Computed values

r2SCAN run on orthorhombic LiGdSi2 [No. 62], 155Gd Mössbauer spectrum finished: δ(Gd) relative to the SmPd3 source = 0.58 mm/s, Gd Mössbauer quadrupole coupling constant e²qQ = 5.02 mm/s, zz component of the Gd electric-field-gradient tensor in its principal axis system = 11.4 ×10²¹ V/m², electric field gradient asymmetry η at the gadolinium nucleus = 0.97
r2SCAN run on orthorhombic TaNb2Ru5 [No. 55] finished: closest Ta–Ru contact distance = 2.57 angstrom, closest Nb–Ru contact distance = 2.60 angstrom
r2SCAN run on CeCuSi [P63/mmc] finished: Si 3p orbital occupancy per atom = 3.2, occupied Si 3p band centre relative to EF = -2.18 eV
r2SCAN run on tetragonal Rb4PuF10 [No. 83] finished: Pu-projected spin moment magnitude from a calculation with spin-orbit coupling = 2.62 μB, total ms (with SOC) = 1.86 μB per formula unit
r2SCAN+rVV10 shifted to the HSE06 gap run on triclinic Bi2ZnF12 [No. 2] finished: static refractive index n(0) = 1.64, optical permittivity ε_opt = 2.69, index of refraction at 589 nm = 1.67, long-wavelength refractive-index anisotropy = 0.014, birefringence at a wavelength of 589 nm = 0.014, Abbe number = 29
r2SCAN+U+rVV10 run on monoclinic TlMnAuCl6 [No. 5] finished: electron effective mass me* at 5° to [101] = 1.2 m_0, conduction-band effective mass along b = 1.9 m_0, electron effective mass me* at 5° to [10−1] = 12 m_0
r2SCAN+rVV10 run on triclinic C20H40CoN4O12 [No. 2] finished: G-modulus = 5.8 GPa, tensile modulus = 15.2 GPa, Poisson ratio = 0.31, theoretical density = 1.47 g/cc, B = 12.1 GPa, universal anisotropy = 3.9
r2SCAN run on tetragonal La2YMgFe [No. 123] finished: mean Bader atomic volume of lanthanum = 29.5 Å3, mean Bader atomic volume of yttrium = 24.2 Å3, mean Bader atomic volume of magnesium = 40.5 Å3, mean Bader atomic volume of iron = 24.4 Å3